r2SCAN+rVV10 predicts that KCa$_{7}$GaSn$_{6}$Te$_{7}$O$_{42}$ (P1) has a density of 5.12 g/cm3, a decomposition energy ΔE$_{d}$ (compound minus competing phases) of 40 meV/atom and a cohesive energy of 4.76 eV per atom. r2SCAN+rVV10 gives BaB2S (P4/nmm) a density of 4.16 g/cm3, a decomposition energy ΔE$_{d}$ (compound minus competing phases) of 35 meV/atom and a cohesive energy of 5.70 eV per atom. r2SCAN+rVV10 gives ZrSeS (Imma) a density of 4.53 g/cm3, a decomposition energy ΔE$_{d}$ (compound minus competing phases) of 11 meV/atom and a cohesive energy of 5.57 eV per atom. r2SCAN+rVV10 predicts that Ta2Te3S (P-3m1) has a density of 8.40 g/cm3, a decomposition energy ΔE$_{d}$ (compound minus competing phases) of 71 meV/atom, a cohesive energy of 5.11 eV per atom and a DOS at E$_{F}$ of 0.42 per eV per atom.